Calculated properties

one-shot HSE06 on r2SCAN+rVV10 orbitals and geometries gives a free-standing (011) slab of polar orthorhombic (Pca21) HfO$_{2}$ with 8 cation layers (polar axis c, with 3 × (O replaced by 2 F) on each face per 37 Å² cell) (remark: not checked against measurements; includes the effect of the field from its faces' net charge) a relative energy (references: monoclinic P21/c bulk, free HF and free H$_{2}$O, 0 K) of -128.6 meV per cation.